DFT results

Formula; Symmetry; Method; Result
potassium indium iodide K3In2I5; C2/m, no. 12; r2SCAN+rVV10; "hole mass (along b) 0.68 m_e; hole mass (at 19° from a) 1.4 m_e; hole mass (at 19° from the normal to the ab plane) 2.8 m_e"
Ge3Te2Se; Pmmn, no. 59; r2SCAN+rVV10; "mean Bader basin volume (Ge) 19.7 Å³; mean Bader basin volume (Te) 32.2 Å³; mean Bader basin volume (Se) 27.7 Å³"
La3Rh4Al7 intermetallic; C2/m, no. 12; r²SCAN; "mean Bader charge (La) 1.38 e; mean Bader charge (Rh) -2.74 e; mean Bader charge (Al) 0.97 e"
rubidium chromium fluoride Rb2CrF6; Fm-3m, no. 225; r2SCAN+U; "gap slope with pressure -12.1 meV/GPa; theoretical gap slope with log volume 0.25 eV; theoretical least direct gap slope with log volume 0.17 eV; log moment slope with log volume 0.01; hydrostatic bulk modulus 20.8 GPa"